compound  space group  system  method  remark  result
Pd⁻ + CO channel in DEA to Pd(CO) in the gas phase  -  -  r2SCAN-D4//ωB97X-D3(BJ)  not checked against measurements  thermochemical threshold at 0 K 1.64 eV
SrPd4B  Pnma  axes b < a < c  DFT-r2SCAN  -  cell length a 6.088 Å; b 5.531 Å; lattice parameter c 11.906 Å
tetragonal (P42/nmc) HfO2 with Sc on 3.12% of the cation sites and Ta on 3.12% of the cation sites  -  stress-free, one quasi-random Hf30ScTaO64 cell  r2SCAN+rVV10  -  ECN(O) 3.3; average length of bonds to O 2.130 Å
iridium palladium boride (IrPdB)  Fdd2, no. 43  r2SCAN structure, axes c < a < b  DFT-PBEsol  -  specific Sharvin conductance, (001) plane 0.505 ×10¹⁵ S/m²; specific Sharvin conductance, (100) plane 0.493 ×10¹⁵ S/m²; specific Sharvin conductance, (010) plane 0.337 ×10¹⁵ S/m²; specific Sharvin conductance, (110) plane 0.450 ×10¹⁵ S/m²; specific Sharvin conductance, (101) plane 0.490 ×10¹⁵ S/m²; specific Sharvin conductance, (011) plane 0.470 ×10¹⁵ S/m²
α-quartz SiO2  P3_221, no. 154  Sn_{Si}, charge -1, spin 1/2, about C1 symmetry, nucleus: O with 1 Si at 1.58 Å and 1 Sn at 1.98 Å, 1.98 Å from the atom with the most spin  r2SCAN on HSE06 geometries  a lower, rearranged state exists  e²qQ/h for ¹⁷O -4.38 MHz; site spin magnetisation (Voronoi-cell integration) 0.040 electrons
gaseous WO2(NMe2)  -  name: (dimethylamido)dioxotungsten  ωB97M-V//ωB97X-D3(BJ)  -  E(cation, optimized) − E(cation, neutral geometry) -0.54 eV; ΔE_relax (anion, neutral geometry → anion geometry) -0.14 eV
P21/c monoclinic phase of HfO2 with Ce dopants occupying 6.25% of cation sites  -  clamped to the polar phase's (001) plane at +3% biaxial strain, in its own lowest orientation, one quasi-random Hf30Ce2O64 cell  DFT-PBEsol  not checked against measurements  shortest pseudocubic lattice parameter 5.102 Å; length of the middle pseudocubic axis 5.197 Å; pseudocubic long-axis length 5.405 Å
clean Mo(110) surface  -  reaction [C8H17S]* + MoCl5 → Cl* + [C8H17S]MoCl4* at a full inhibitor layer of 1-octanethiol (bound by OctSH → C8H17S* + ½ H2; 5.9 per nm²), 1.54 nm² cell, gas at 10 Pa  transition-state theory on optB88-vdW//r2SCAN+rVV10  not checked against measurements; from a constrained structure, not a true saddle; its electronic state is in doubt; the adsorbed precursor is ionized, so this holds only at about one per cell; the top may be a constrained point on the way into the layer; with estimated vibrations  common logarithm of the net per-site reaction rate in s⁻¹ at 250 °C, competition from other reactions ignored -22.3; common logarithm of the net per-site reaction rate in s⁻¹ at 400 °C, competition from other reactions ignored -17.5; common logarithm of the net per-site reaction rate in s⁻¹ at 550 °C, competition from other reactions ignored -14.4
4H-SiC  P63mc  C on Si's site next to interstitial H, 4H polytype, charge 0, Cs symmetry, local vibrational mode: the 3rd highest of 5, a bend or wag of H across its bond to C  DFT-r2SCAN  -  fractional contribution of the defect's hydrogen atom to the kinetic energy of the mode 0.59; fractional contribution to the mode kinetic energy from a C neighbour 1.10 Å away from the H of the defect 0.28; fractional contribution of the defect's carbon atom to the kinetic energy of the mode 0.03; polar angle θ of the displacement relative to c (defect H) 81 deg
O-site N dopant in a-InGaZnO4 (3 K/ps quench)  -  at an O site originally bonded to Ga at 1.87 Å, Zn at 2.06 Å, In at 2.12 Å, Fermi level at the conduction band minimum, against ½N2 and ½O2  DFT-HSE06  a learned potential made the glass; not checked against measurements, and a related check on crystals missed; one site in one model  defect formation energy E^f[X^q] for q = +1 5.45 eV; defect formation energy E^f[X^q] for q = -1 3.31 eV
unpassivated clean InAs(110) surface  -  reaction N (adatom) + As (top layer) → N (top layer) + As (adatom) (an adatom's exchange into the top layer), 1.57 nm² cell  rev-vdW-DF2//r2SCAN+rVV10  not checked against measurements  ΔE‡ (from an intermediate) 0.84 eV; activation energy of the reverse reaction starting from an intermediate 0.99 eV
the reaction Rh(acac)(cod)(g) + 1/18 (CH3)3CNH2(g) → Rh(s) + 25/18 CH3CCH(g) + CH2CO(g) + 3 C2H4(g) + 1/18 HCN(g) + CO(g)  -  acac: acetylacetonate, cod: 1,5-cyclooctadiene  optB88-vdW//rev-vdW-DF2  this method missed its lab check, putting depositions too far uphill  ΔE_rxn (electronic) 6.68 eV; Gibbs free energy change at 200 °C for gaseous reactants and products each at 1 bar 1.50 eV; Gibbs free energy change at 300 °C for gaseous reactants and products each at 1 bar 0.54 eV; Gibbs free energy change at 400 °C for gaseous reactants and products each at 1 bar -0.41 eV